Computed values

## Al₅InTe₃Se₃, 2D slab
DFT-r2SCAN results
hole conductivity effective mass (directional harmonic mean): 2.173 m_e

## tetragonal ordered Hf₀.₂₅Zr₀.₇₅S₂ (I-42m, #121), under 1 GPa
DFT-PBE results
hole conductivity effective mass (directional harmonic mean): 0.453 m_e

## tetragonal GaAl₂Sb₃ (I-4m2, #119), ε_[001] = -1%, uniaxial
DFT-PBE results
hole conductivity effective mass (directional harmonic mean): 0.127 m_e
elastic strain energy: 0.504 meV/atom
longitudinal stress in uniaxial tension (+) or compression (−): -0.555 GPa

## monoclinic Cd₃Ga₂SiO₈ (Cm, #8)
DFT-PBE results
hole conductivity effective mass (directional harmonic mean): 3.543 m_e

## orthorhombic BaMgTe₂O₇ (Ama2, #40), uniaxial strain ∥ [100]: +3%, transverse dimensions constant
DFT-PBE results
remark: doubtful
hole conductivity effective mass (directional harmonic mean): 2.144 m_e

## monoclinic ZrGeO₄ (P2₁/c, #14)
DFT-PBE results
hole conductivity effective mass (directional harmonic mean): 1.965 m_e
G_VRH: 99.17 GPa
isotropic Young's modulus in the Voigt–Reuss–Hill (VRH) scheme: 254.3 GPa
polycrystalline Poisson's ratio ν (Hill average): 0.282
polycrystalline longitudinal sound velocity: 7.671 km s⁻¹

## TaN (I41md)
DFT-PBEsol results
hole conductivity effective mass (directional harmonic mean): 0.178 m_e

## Al3As2PO12 (C2), -0.8% uniaxial strain along [001]
DFT-PBE results
remark: doubtful
hole conductivity effective mass (directional harmonic mean): 8.550 m_e

## monoclinic PbSbS₂Br (C2/m, #12)
DFT-PBE results
remark: doubtful
hole conductivity effective mass (directional harmonic mean): 0.790 m_e

## cubic LuYAl₂O₆ (Fm-3m, #225)
PW91 results
hole conductivity effective mass (directional harmonic mean): 0.737 m_e

## trigonal MgZn₃Se₂Te₂ (P3m1, #156)
AM05 results
hole conductivity effective mass (directional harmonic mean): 0.328 m_e

## orthorhombic YAgSTe (Pmm2, #25), biaxially strained by -2% in the (001) plane
DFT-PBEsol results
remark: doubtful: the gap is so narrow that the bands may be inverted
hole conductivity effective mass (directional harmonic mean): 0.697 m_e

## orthorhombic WO₂Cl₂ (Pmc2₁, #26)
DFT-PBEsol results
remark: doubtful
hole conductivity effective mass (directional harmonic mean): 1.754 m_e

## Na2Ca2AsSb (P4mm)
DFT-PBEsol results
remark: doubtful
hole conductivity effective mass (directional harmonic mean): 1.646 m_e

## monoclinic CdBiO₂Cl (P2₁/m, #11)
PBE+D3(BJ) results
remark: doubtful
hole conductivity effective mass (directional harmonic mean): 2.250 m_e

## orthorhombic ordered Hf₀.₅Zr₀.₅O₂ (Pmmn, #59), uniaxial strain ∥ [100]: +1.6%, transverse dimensions constant
DFT-PBEsol results
remark: doubtful
hole conductivity effective mass (directional harmonic mean): 1.540 m_e